Calculated properties

Formula  Theory  Shortest Ti–N bond length between adsorbate and surface [Å]  Shortest bond from adsorbate Ti to surface Ti [Å]  Shortest C–Ti bond length between adsorbate and surface [Å]  Largest Ti-C bond length inside the adsorbate [Å]  Largest C-C bond length inside the adsorbate [Å]
Ti(cyclo[CCHCHCHCHCH])(C6H6) adsorbed on N/Ti-terminated TiN(100)  rev-vdW-DF2  2.01  2.87  2.41  2.37  1.46